Computed values

| Formula | Space group | Method | Result |
|---|---|---|---|
| Hf₂SbTe₂ | P2₁/m, no. 11 | r2SCAN+rVV10 | states at the Fermi level 0.49 per eV per atom |
| Cl₈Co₂KSc | C2/m, no. 12 | r2SCAN+U+rVV10 | mean electron mass 24.00 electron masses |
| Ag₅Ca₂Mg₅ | Pmmm, no. 47 | DFT-r2SCAN | elastic constant (C11) 93.9 GPa; elastic constant (C12) 37.3 GPa; elastic constant (C13) 43.7 GPa; elastic constant (C22) 69.6 GPa; elastic constant (C23) 29.1 GPa; elastic constant (C33) 76.9 GPa |
| Al₃Zn₄ | P1̄, no. 2 | DFT-r2SCAN | electrons per atom (filled shells, Zn 3d) 9.9; band centre from the Fermi level (filled shells, Zn 3d) -7.97 eV; electrons per atom (filled shells, Al 3p) 2.8; band centre from the Fermi level (filled shells, Al 3p) -4.43 eV |
| AgLaNiSn₂ | P4/nmm, no. 129 | DFT-r2SCAN | interband ε2 (3 eV) 12; interband ε2 (5 eV) 7.8 |
| PdInSn3 | C2/m | DFT-r2SCAN | electrons per atom (filled shells, Pd 4d) 9.3; band centre from the Fermi level (filled shells, Pd 4d) -3.93 eV; electrons per atom (filled shells, In 5s) 1.3; band centre from the Fermi level (filled shells, In 5s) -5.28 eV; electrons per atom (filled shells, In 5p) 1.8; band centre from the Fermi level (filled shells, In 5p) -3.97 eV |
| zvyagintsevite (PbPd₃) | - | DFT-r2SCAN | reflectance (450 nm) 65 %; reflectance (550 nm) 69 %; reflectance (633 nm) 71 %; reflectance (650 nm) 72 % |
| V4Fe | C2/m | DFT-r2SCAN | states at the Fermi level 0.85 per eV per atom |